With PET-MAD-S 1.6 (machine-learned potential), we obtain for BiNa₂RbIn₃As [P3m1, trigonal] a C11 of -92.42 GPa, a C12 of 141.8 GPa, a C13 of 2.70 GPa, a C33 of 38.22 GPa and a C44 of -17.98 GPa.
Calculations on Na2MoF6 [P-31m] with r2SCAN meta-GGA yield a formation energy from the elements of -2.9 eV/atom.
Calculations on VO [R-3m] (started as R-3m) with HSE06 hybrid DFT yield an electronic density of states near the Fermi level (within about 0.4 eV) of 0.488 states/eV per atom.
With PBEsol+DMFT, we obtain for TaNbVWTe8 [Cm] (+3% biaxial strain in the (100) plane) a calculated electronic band gap of 0.0 eV.
With GGA-PBEsol, we obtain for CoBa₂PO₆ [Fm3̄m, cubic] a lowest optical-branch frequency at the BZ center (negative for an imaginary mode) of 110.0 cm⁻¹.
With GGA-PBEsol, we obtain for VMg₂PN₄ [Fmm2, orthorhombic] a volume per atom of 11 A^3/atom.
Calculations on PbSiO4 [F-43m] (on the lattice of SnSiO4) with G0W0+BSE yield a lowest direct exciton binding energy of 1.640 eV, a lowest optically allowed excitonic transition energy of 4.366 eV and a RI at 589 nm (incl. excitons) of 1.509.
With MACE-MPA-0 (machine-learned potential), we obtain for CdLa₃O [Pm3̄m, cubic] a VRH shear modulus G of 28.77 GPa, a polycrystalline Young's modulus (Hill) of 74.47 GPa, a C11 of 98.21 GPa, a C12 of 41.37 GPa, a C44 of 29.01 GPa and a Hill-averaged Poisson ratio of 0.294.